Calculated properties

compound  symmetry  system  functional  result  experiment
Ti  P6/mmm  -  RPBE  density of electronic states g(E) within roughly 0.2 eV on either side of the Fermi level 0.924 states/eV per atom; average Fermi velocity 2.352 10⁵ m/s  -
NiFe  P4/nmm  (110) plane strained biaxially by -1%  DFT (r2SCAN)  density of electronic states g(E) within roughly 0.2 eV on either side of the Fermi level 0.861 states/eV per atom; average Fermi velocity 3.304 10⁵ m/s; spin polarization around the Fermi energy -66.70 %; maximum local spin moment 2.838 Bohr magnetons  unstrained Fe0.5Ni0.5 (alloy, Fm-3m): ordered moment = 2.6 μB (for Fe, neutron diffraction and magnetometry)
MoWN2  P4/mmm  -  DFT (LDA)  density of electronic states g(E) within roughly 0.2 eV on either side of the Fermi level 0.764 states/eV per atom; average Fermi velocity 5.264 10⁵ m/s  -
HfPt2Se6  P-3m1  -  DFT (LDA)  density of electronic states g(E) within roughly 0.2 eV on either side of the Fermi level 0.115 states/eV per atom  -